First-principles data

- ErCuS2 (Pnma): r2SCAN+rVV10 formation energy per atom -1.62 eV atom⁻¹